First-principles data

When Ta$_3$Hf$_2$MnSb$_2$ [Pm, #6] is calculated with GGA-PBE, the mean distance from Mn to its 2 nearest neighbours is 2.610 Å and the mean distance from Hf to its 2 nearest neighbours is 2.651 Å.